First-principles data

## low-density a-InGaZnO4 (ρ = 5.53 g/cm³), O atom (bonded to 2 Ga and 2 Zn; to 2 Ga and 1 Zn without the defect; 3.76 Å from the defect) at interstitial H (charge +1; as a hydroxyl; nearest metals In at 2.5 Å, Zn at 2.6 Å, Zn at 2.8 Å, Ga at 2.9 Å and Zn at 3.2 Å)
HSE06 on r2SCAN geometries results
remark: such values missed their lab check; a learned potential made the glass
¹⁷O C_Q: 4.16 MHz